| Crystal | Space group | Theory | Result |
|---|---|---|---|
| orthorhombic La4SnSbN | Cmcm, no. 63 | r2SCAN+rVV10 | N 2p electron count per atom (filled states) 3.8; occupied N 2p band center relative to the Fermi level -3.24 eV |
| olivine-type lithium cobalt arsenate | - | r2SCAN+U | Co 3d electron count per atom (filled states) 7.2; occupied Co 3d band center relative to the valence band maximum -2.56 eV; As 4s electron count per atom (filled states) 0.5; occupied As 4s band center relative to the valence band maximum -9.34 eV; As 4p electron count per atom (filled states) 1.2; occupied As 4p band center relative to the valence band maximum -5.77 eV |
| tetragonal TaPd5P | P4/mmm, no. 123 | r2SCAN | Ta 5d electron count per atom (filled states) 3.6; occupied Ta 5d band center relative to the Fermi level -3.83 eV; Pd 4d electron count per atom (filled states) 9.2; occupied Pd 4d band center relative to the Fermi level -4.12 eV; P 3p electron count per atom (filled states) 3.6; occupied P 3p band center relative to the Fermi level -5.34 eV |
| rhombohedral Ti(SO4)2 (titanium(IV) sulfate) | R3, no. 146 | r2SCAN | Ti 3d electron count per atom (filled states) 2.0; occupied Ti 3d band center relative to the valence band maximum -4.21 eV; S 3p electron count per atom (filled states) 1.2; occupied S 3p band center relative to the valence band maximum -6.13 eV; O 2p electron count per atom (filled states) 4.8; occupied O 2p band center relative to the valence band maximum -2.96 eV |
| Fr3InS3 | C2/m | r2SCAN+rVV10 | In 5s electron count per atom (filled states) 1.0; occupied In 5s band center relative to the valence band maximum -5.57 eV; In 5p electron count per atom (filled states) 1.6; S 3p electron count per atom (filled states) 5.1; occupied S 3p band center relative to the valence band maximum -0.87 eV |
| tetragonal Ca2BeN2 | I4/mmm, no. 139 | r2SCAN | N 2p electron count per atom (filled states) 4.6; occupied N 2p band center relative to the valence band maximum -1.85 eV |
| tetragonal Ac2TcO5 | I4/m, no. 87 | r2SCAN | Ac 6d electron count per atom (filled states) 1.0; occupied Ac 6d band center relative to the valence band maximum -3.08 eV; Ac 5f electron count per atom (filled states) 0.4; occupied Ac 5f band center relative to the valence band maximum -2.39 eV; Tc 4d electron count per atom (filled states) 4.9; occupied Tc 4d band center relative to the valence band maximum -4.00 eV |
| monoclinic Ba2Y(BO3)2Cl | P21/m, no. 11 | r2SCAN | O 2p electron count per atom (filled states) 5.0; occupied O 2p band center relative to the valence band maximum -2.40 eV; Cl 3p electron count per atom (filled states) 5.8; occupied Cl 3p band center relative to the valence band maximum -2.13 eV |
| monoclinic NaLa2AgSe4 | P2/m, no. 10 | r2SCAN+rVV10 | Ag 4d electron count per atom (filled states) 9.9; occupied Ag 4d band center relative to the valence band maximum -2.86 eV; La 5d electron count per atom (filled states) 1.8; La 4f electron count per atom (filled states) 0.2; occupied La 4f band center relative to the valence band maximum -1.18 eV; Se 4p electron count per atom (filled states) 4.8 |
| monoclinic C7H6ClNS | P21/c, no. 14 | r2SCAN+rVV10 | C 2p electron count per atom (filled states) 2.7; occupied C 2p band center relative to the valence band maximum -5.15 eV; H 1s electron count per atom (filled states) 0.6; occupied H 1s band center relative to the valence band maximum -6.57 eV; N 2p electron count per atom (filled states) 4.0; occupied N 2p band center relative to the valence band maximum -6.03 eV |
| tetragonal Ti2Pd2Ag2InAl | P-4m2, no. 115 | r2SCAN | In 5s electron count per atom (filled states) 1.2; occupied In 5s band center relative to the Fermi level -6.46 eV; In 5p electron count per atom (filled states) 2.7; occupied In 5p band center relative to the Fermi level -3.01 eV; Al 3p electron count per atom (filled states) 2.7; occupied Al 3p band center relative to the Fermi level -3.23 eV |
| monoclinic Ca4Rh8P7 | P21/m, no. 11 | r2SCAN | Rh 4d electron count per atom (filled states) 8.4; occupied Rh 4d band center relative to the Fermi level -3.33 eV; P 3p electron count per atom (filled states) 3.7; occupied P 3p band center relative to the Fermi level -4.53 eV |
| monoclinic Cr2IrTe6 | C2/m, no. 12 | r2SCAN+rVV10 | Te 5p electron count per atom (filled states) 4.2; occupied Te 5p band center relative to the Fermi level -2.85 eV |
| LiRhGa2 | Fm-3m | r2SCAN | Rh 4d electron count per atom (filled states) 8.5; occupied Rh 4d band center relative to the Fermi level -2.78 eV; Ga 4s electron count per atom (filled states) 1.1; occupied Ga 4s band center relative to the Fermi level -7.26 eV; Ga 4p electron count per atom (filled states) 2.2; occupied Ga 4p band center relative to the Fermi level -3.73 eV |
| orthorhombic EuMgPb | Pnma, no. 62 | r2SCAN | Pb 6p electron count per atom (filled states) 3.6; occupied Pb 6p band center relative to the Fermi level -1.99 eV |
| CaCoTeO6 | Cc | r2SCAN+U | Co 3d electron count per atom (filled states) 6.9; occupied Co 3d band center relative to the valence band maximum -3.29 eV; Te 5s electron count per atom (filled states) 0.7; occupied Te 5s band center relative to the valence band maximum -9.15 eV; Te 5p electron count per atom (filled states) 1.2; occupied Te 5p band center relative to the valence band maximum -5.20 eV |
| hexagonal YScZn2Sn2 | P63/mmc, no. 194 | r2SCAN | Sn 5s electron count per atom (filled states) 1.5; occupied Sn 5s band center relative to the Fermi level -8.09 eV; Sn 5p electron count per atom (filled states) 3.6; occupied Sn 5p band center relative to the Fermi level -2.84 eV |
| Ni2RhZnC | P4/mmm | r2SCAN | Ni 3d electron count per atom (filled states) 8.8; occupied Ni 3d band center relative to the Fermi level -2.17 eV; Rh 4d electron count per atom (filled states) 8.2; occupied Rh 4d band center relative to the Fermi level -3.33 eV; Zn 3d electron count per atom (filled states) 10; occupied Zn 3d band center relative to the Fermi level -7.40 eV |
| BaPtCuZn | R3m | r2SCAN | Ba 5p electron count per atom (filled states) 6.0; occupied Ba 5p band center relative to the Fermi level -13.92 eV; Pt 5d electron count per atom (filled states) 9.4; occupied Pt 5d band center relative to the Fermi level -3.11 eV; Cu 3d electron count per atom (filled states) 9.8; occupied Cu 3d band center relative to the Fermi level -2.89 eV |
| monoclinic La3Pt4Ga7 | C2/m, no. 12 | r2SCAN | La 5d electron count per atom (filled states) 2.2; occupied La 5d band center relative to the Fermi level -2.94 eV; La 4f electron count per atom (filled states) 0.2; occupied La 4f band center relative to the Fermi level -2.09 eV; Pt 5d electron count per atom (filled states) 8.9; occupied Pt 5d band center relative to the Fermi level -3.62 eV |
| triclinic Sr2MnGaS5 | P1, no. 1 | r2SCAN | Mn 3d electron count per atom (filled states) 5.3; occupied Mn 3d band center relative to the valence band maximum -2.99 eV; Ga 4s electron count per atom (filled states) 1.0; occupied Ga 4s band center relative to the valence band maximum -7.98 eV; Ga 4p electron count per atom (filled states) 1.7; S 3p electron count per atom (filled states) 5.0 |
| cubic Ba6Ag16N | Im-3m, no. 229 | r2SCAN | Ba 5p electron count per atom (filled states) 6.0; occupied Ba 5p band center relative to the Fermi level -14.14 eV; Ag 4d electron count per atom (filled states) 9.9; occupied Ag 4d band center relative to the Fermi level -5.02 eV; N 2p electron count per atom (filled states) 4.7; occupied N 2p band center relative to the Fermi level -1.99 eV |
| monoclinic Sc2Nb4Al3C3 | C2/c, no. 15 | r2SCAN | C 2p electron count per atom (filled states) 3.2; occupied C 2p band center relative to the Fermi level -3.99 eV |
| monoclinic BaBe2(BO3)2 | C2/c, no. 15 | r2SCAN | Ba 5p electron count per atom (filled states) 5.9; occupied Ba 5p band center relative to the valence band maximum -10.13 eV; B 2p electron count per atom (filled states) 1.1; occupied B 2p band center relative to the valence band maximum -4.42 eV; O 2p electron count per atom (filled states) 5.0; occupied O 2p band center relative to the valence band maximum -2.79 eV |
| rhombohedral Y4ScIn3 | R-3m, no. 166 | r2SCAN | Y 4d electron count per atom (filled states) 2.1; occupied Y 4d band center relative to the Fermi level -1.58 eV; Sc 3d electron count per atom (filled states) 1.7; occupied Sc 3d band center relative to the Fermi level -0.75 eV; In 5s electron count per atom (filled states) 1.2; occupied In 5s band center relative to the Fermi level -5.74 eV |
| cubic Sc12Ni6P | Im-3, no. 204 | r2SCAN | Sc 3d electron count per atom (filled states) 1.9; occupied Sc 3d band center relative to the Fermi level -1.50 eV; Ni 3d electron count per atom (filled states) 8.9; occupied Ni 3d band center relative to the Fermi level -2.22 eV; P 3p electron count per atom (filled states) 4.2; occupied P 3p band center relative to the Fermi level -3.49 eV |
| hexagonal Laves phase NbCr2 | - | r2SCAN | Nb 4d electron count per atom (filled states) 4.1; occupied Nb 4d band center relative to the Fermi level -2.36 eV; Cr 3d electron count per atom (filled states) 5.2; occupied Cr 3d band center relative to the Fermi level -2.05 eV |
| BaAu2SnSe4 | Ama2 | r2SCAN+rVV10 | Ba 5p electron count per atom (filled states) 6.0; occupied Ba 5p band center relative to the valence band maximum -13.83 eV; Au 5d electron count per atom (filled states) 9.7; occupied Au 5d band center relative to the valence band maximum -3.92 eV; Sn 5s electron count per atom (filled states) 1.3; occupied Sn 5s band center relative to the valence band maximum -8.82 eV |
| orthorhombic HoFe5P3 | Pnma, no. 62 | r2SCAN | Ho 5d electron count per atom (filled states) 2.6; Fe 3d electron count per atom (filled states) 6.8; occupied Fe 3d band center relative to the Fermi level -3.03 eV; P 3p electron count per atom (filled states) 3.9; occupied P 3p band center relative to the Fermi level -5.17 eV |
| rhombohedral Ca2Ni16Ga | R3m, no. 160 | r2SCAN | Ni 3d electron count per atom (filled states) 8.9; occupied Ni 3d band center relative to the Fermi level -2.09 eV; Ga 4s electron count per atom (filled states) 1.3; occupied Ga 4s band center relative to the Fermi level -7.72 eV; Ga 4p electron count per atom (filled states) 2.6; occupied Ga 4p band center relative to the Fermi level -4.51 eV |
| BaLa2Cr2O7 | I4/mmm | r2SCAN+U | Cr 3d electron count per atom (filled states) 4.1; occupied Cr 3d band center relative to the valence band maximum -2.43 eV; O 2p electron count per atom (filled states) 5.0; occupied O 2p band center relative to the valence band maximum -3.04 eV |
| C4H16In2N2S7Sb2 | C2/c | r2SCAN+rVV10 | In 5p electron count per atom (filled states) 1.4; occupied In 5p band center relative to the valence band maximum -4.43 eV; Sb 5s electron count per atom (filled states) 1.8; occupied Sb 5s band center relative to the valence band maximum -7.71 eV; Sb 5p electron count per atom (filled states) 2.3; occupied Sb 5p band center relative to the valence band maximum -2.85 eV |